DFT results

Compound, Symmetry, System, Functional, Remark, Result
pristine Ru(0001), -, "Cl atom (in C2H6ClSi; bonded to Si, and to Ru of the surface) of reacted SiMe2Cl2 (split into C2H6ClSi (on Ru) and Cl (on Ru)), surface coverage 0.99 nm⁻²", r2SCAN ΔSCF on r2SCAN+rVV10 geometries, not checked against measurements; other products may be lower, "core-level Cl 2p3/2 binding-energy shift (relative to Cl bonded to Si in gaseous SiMe2Cl2, after adding the adsorbate-free surface's work function) -1.82 eV; initial-state part of the Cl 2p3/2 shift (relative to Cl bonded to Si in gaseous SiMe2Cl2, after adding the adsorbate-free surface's work function) 1.11 eV; final-state (screening) part of the Cl 2p3/2 shift (relative to Cl bonded to Si in gaseous SiMe2Cl2, after adding the adsorbate-free surface's work function) -2.93 eV"
reaction Mo(PhEt)2* → Mo(cyclo[C(CHCH3)CHCHCHCHCH])(PhEt)* + H* on Mo(110) precovered with 9.1 H per nm², -, "1.75 nm² cell, PhEt: ethylbenzene", rev-vdW-DF2, -, "transition-state C–H bond length for the bond being broken 1.48 Å; imaginary frequency of the transition state (magnitude, rigid slab) 883 cm⁻¹; net Bader charge of the adsorbate at the transition state -0.78 e; zero-point energy correction to the forward activation energy -0.15 eV"
gaseous SiClBr, -, name: bromochlorosilylene, binary-encounter-Bethe (BEB) theory on Hartree-Fock orbitals with an ωB97M-V threshold, not checked against measurements, total cross section for ionization by electron impact at 10 eV 0.0295 Å²; total cross section for ionization by electron impact at 12 eV 0.486 Å²; total cross section for ionization by electron impact at 15 eV 1.97 Å²; total cross section for ionization by electron impact at 20 eV 4.66 Å²; total cross section for ionization by electron impact at 30 eV 7.89 Å²; total cross section for ionization by electron impact at 50 eV 10.1 Å²
a-SiO2 with an OH site density of 4.1 sites/nm², -, "reaction O-H* + RuO4 → O-RuO3(OH)* at a full inhibitor layer of methanesulfonic acid (bound by MeSO3H + OH* → CH3SO3* + H2O; 3.4 per nm²), less one molecule per cell,, A = 1.45 nm², P = 10 Pa", transition-state theory on rev-vdW-DF2//r2SCAN+rVV10, "not checked against measurements; one patch of a glass that a learned potential made; the product can fall back, so it assumes a further step that takes 1 s; the slab has a lower form; with estimated vibrations", "log10(r_net / s⁻¹) per site at 150 °C, competing reactions neglected -22.0; log10(r_net / s⁻¹) per site at 250 °C, competing reactions neglected -20.1; log10(r_net / s⁻¹) per site at 350 °C, competing reactions neglected -18.8"
SOF2⁺ + O + 2e⁻ channel in electron ionization of gaseous SO2F2, -, -, ωB97M-V//ωB97X-D3(BJ), not checked against measurements, thermochemical threshold Eth(0 K) 16.26 eV
gaseous bis(dimethylamino)silane (SiH2(NMe2)2), -, "Si atom (bonded to 2 H and 2 N), isolated-molecule calculation", PBEsol ΔSCF on r2SCAN+rVV10 geometries, -, "Si 2p3/2 BE (vs. E_vac, one-point calibration to experiment) 106.28 eV; Si 2p3/2 core-level shift with respect to Si bound to 4 H atoms in gaseous SiH4 -0.82 eV"
amorphous TiO2 with 4.1 OH per nm², -, "bis(cyclopentadienyl)dimethylhafnium adsorbed, 1.46 nm² cell", rev-vdW-DF2//r2SCAN+rVV10, not checked against measurements; one patch of a glass that a learned potential made, "adsorption energy for molecular (undissociated) adsorption, negative if favourable -0.90 eV"
a-HfO2 with an OH site density of 6.7 sites/nm², -, "reaction O-[C3H9Si]* + HfCpCl3 → O-Hf(C5H5)Cl2* + [C3H9Si]Cl (HfCpCl3 = trichloro(cyclopentadienyl)hafnium) at a full inhibitor layer of (dimethylamino)trimethylsilane (bound by SiMe3(NMe2) + H* → SiC3H9* + C2H7N; 2.5 per nm²), A = 1.19 nm², P = 10 Pa", transition-state theory on optB88-vdW//r2SCAN+rVV10, "not checked against measurements; from a constrained structure, not a true saddle; one patch of a glass that a learned potential made; the products lie above the transition state; with estimated vibrations", "log10(r_net / s⁻¹) per site at 150 °C, competing reactions neglected -0.5; log10(r_net / s⁻¹) per site at 250 °C, competing reactions neglected -0.7; log10(r_net / s⁻¹) per site at 350 °C, competing reactions neglected -0.9"
OSG network (SiCOH) of composition Si32C16O48H32 whose bridging units are 25% CH2, -, "reaction Si-O + NH3 → Si-NH2 + H-O of one molecule with one Si-O bond, single site picked for low TS energy, d(Si–O) = 1.62 Å, attacked Si coordination 4 O, leaving O coordination 2 Si, ∠Si–O–Si = 162°, results at the TS", r2SCAN+rVV10, the glass is a bond-switching model, atoms-in-molecules (AIM) charge on the Si undergoing attack 3.23 e; Bader charge of the leaving oxygen -1.54 e; Bader charge q of the N from the incoming molecule -1.50 e; net atomic charge of the transferred H from Bader analysis 0.57 e
Si3N4/Al0.25Ga0.75N (polar faces), -, "N atom (bonded to 1 H at 1.02 Å, 1 Al at 1.92 Å and 2 Ga at 1.94 to 1.97 Å; 3.5 Å from the defect's centre; 0.8 Å into the Al0.25Ga0.75N from the interface at the N face (000-1) of Al0.25Ga0.75N) at an N vacancy (charge +3; 2.3 Å into the amorphous Si3N4 from the interface at the N face (000-1) of Al0.25Ga0.75N) in a stack", r2SCAN ΔSCF on HSE06 geometries, atoms' shifts narrowly missed their lab check; one small model of the interface; includes a wider rearrangement of the stack, N 1s XPS peak shift towards higher binding energy from the mean peak position inside defect-free Al0.25Ga0.75N 1.71 eV
Mo-doped polar orthorhombic (Pca2_1) HfO2 with Mo on 6.25% of the cation sites and compensating vacancies on 3.12% of the cation sites, -, "zero stress, one Hf29Mo2O64 special quasirandom structure (SQS)", LDA, not checked against measurements, a 5.183 Å; b-axis lattice constant 4.957 Å; lattice constant c 4.985 Å
WBr* on W(110), -, -, optB88-vdW//rev-vdW-DF2, "the same calculation in rev-vdW-DF2 missed its lab check; some starts fell apart, so it may be short-lived", formation energy w.r.t. W(s) + HBr(g) + H2(g) -0.87 eV
Ga-doped wurtzite Al0.83Sc0.17N with Ga on 33.3% of cation sites, -, "zero stress, one Al24Ga16Sc8N48 special quasirandom structure (SQS)", r²SCAN, -, open-circuit longitudinal sound velocity along the c axis 8.78 km/s
amorphous 1:3:6 indium-gallium-zinc oxide, -, "O atom (bonded to 3 Zn; 3.27 Å from the defect) at an O vacancy (charge +2; the missing O was bonded to 1 Ga and 3 Zn; nearest metals Ga at 2.1 Å, Zn at 2.4 Å, Zn at 2.4 Å, Zn at 2.6 Å and Zn at 2.9 Å)", r²SCAN, "not checked against measurements; a learned potential made the glass; includes a lasting rearrangement of the glass; without the cell's charged background, about 0.2 eV higher per unit of positive charge; with the core hole its sign may differ", "O 1s binding energy shift without final-state effects, relative to the O average in the defect-free film -0.01 eV; initial-state contribution to the O 1s binding energy shift, referenced to the same atom with no defect present 0.48 eV"
ZrB2, P6/mmm, "vacancy-mediated W diffusion, replacing zirconium, with a zirconium-site vacancy as its partner", RPBE on r2SCAN geometries, the same calculation in r2SCAN missed its lab check; may not be converged with the cell's size, activation energy for diffusion with a frozen-in vacancy concentration 5.93 eV
La11Ni4In9, Cmmm, "r2SCAN structure, axes c < a < b", HSE, -, Fermi velocity averaged over the Fermi surface 3.85 ×10⁵ m/s
β-Ga2O3, C2/m, "C on O's site next to Si on Ga's site, charge -1, on the O site with 4 Ga at 1.87 to 2.07 Å and the Ga site with 4 O at 1.84 to 1.87 Å", r²SCAN, "such values missed their lab check, which had only other elements", "initial-state ΔBE(Ga 2p) vs. defect-free crystal (single atom at r = 2.5 Å from defect center) -0.90 eV; mean initial-state Ga 2p binding energy shift of 2 atoms at 2.6 Å from the defect centre, relative to the pristine crystal -0.96 eV; initial-state ΔBE(Ga 2p) vs. defect-free crystal (single atom at r = 3.1 Å from defect center) -0.07 eV"
"extra H atom at an interstitial site in an amorphous Ta2O5 stack between TiN(001) electrodes, O-enriched by 5.2 per nm²", -, "10.4 Å from the electrode's outer plane at interface 2, in the amorphous Ta2O5, 8.6×10¹³ per cm²", HSE, one site in one model, "defect charge q for the Fermi level at that of the electrode 1 e; number of electrons the electrode gains from the defect, from Bader analysis 0.30; d(H–O), shortest bond of the H atom 0.980 Å; net atomic charge of H from Bader analysis 0.62 e"
SiBr4 adsorbed on the hydroxylated monoclinic ZrO2 (-111) surface (4.5 bridging OH/nm²), -, molecularly adsorbed at 0.75 per nm², HSE06-D3//r2SCAN+rVV10, "not checked against measurements; partly dissociated, with a bond stretched by over 18%; a bond of the surface opens", E_ads (negative for stable adsorption) -2.82 eV
"bare Cu(111) versus hydroxylated monoclinic ZrO2(-111), with 4.5 bridging OH per nm²", -, "initial uptake of HfCl4 after the inhibitor pyridine (100 Pa; a layer with a one-molecule gap in each cell wherever it stays), precursor at 10 Pa", transition-state theory on rev-vdW-DF2//r2SCAN+rVV10 (no better than guessing on published processes), "this method missed its lab check on sticking probabilities; first steps on ideal surfaces, not a film's selectivity; the limits are for a further step that takes 1 s or no time; this approach missed its lab check on selectivity; uptake on Cu(111) is rough; uptake on ZrO2 may be too high", "lower estimate of log10 of the relative uptake rate, Cu(111) vs. ZrO2, at T = 150 °C -8.8; lower estimate of log10 of the relative uptake rate, Cu(111) vs. ZrO2, at T = 250 °C -10.2; lower estimate of log10 of the relative uptake rate, Cu(111) vs. ZrO2, at T = 350 °C -11.1; upper limit of log10 of the uptake rate on Cu(111) over that on ZrO2 at 150 °C 0.0; upper limit of log10 of the uptake rate on Cu(111) over that on ZrO2 at 250 °C 0.0; upper limit of log10 of the uptake rate on Cu(111) over that on ZrO2 at 350 °C -0.1"
the gas-phase dissociative electron attachment e⁻ + GeCl2(PH3) → GeCl(PH3) + Cl⁻, -, -, PBE0-D3(BJ)//ωB97X-D3(BJ), not checked against measurements, thermochemical threshold Eth(0 K) 0.36 eV
amorphous Al2O3 on amorphous SiO2, -, O atom (bonded to 3 Al at 1.79 to 1.84 Å; 2.5 Å from the defect's centre; 5.2 Å into the amorphous Al2O3 from the interface) at an O vacancy (charge -2; 4.4 Å into the amorphous Al2O3 from the interface) in a stack, PBEsol ΔSCF on HSE06 geometries, atoms' shifts narrowly missed their lab check; one small model of the interface; includes a wider rearrangement of the stack, "ΔBE (O 1s, same atom, with defect minus without) -1.04 eV; O 1s binding-energy shift excluding final-state screening, vs. the same atom with no defect -0.80 eV; final-state contribution to the O 1s core-level shift relative to the same atom without the defect -0.24 eV"
gaseous GaPhCl2, -, -, PBE0-D3(BJ), -, "dipole moment of the molecule, μ 3.60 D; HOMO energy, E_HOMO -7.87 eV; calculated ΔE_HOMO-LUMO 6.08 eV; zero-point correction 245.5 kJ mol⁻¹; standard-state entropy at 298 K 404 J/(mol K); ω of the strongest IR band (harmonic) 434 cm⁻¹"
gaseous MoFCl2, -, name: dichlorofluoromolybdenum, ωB97M-V//ωB97X-D3(BJ), -, Mo(4d) character of the attached electron's orbital at the anion's equilibrium geometry 66 %; Cl(3p) character of the attached electron's orbital at the anion's equilibrium geometry 18 %; F(2p) character of the attached electron's orbital at the anion's equilibrium geometry 7 %; Mo(5s) character of the attached electron's orbital at the anion's equilibrium geometry 4 %; RMS orbital radius of the additional electron in the relaxed negative ion 1.6 Å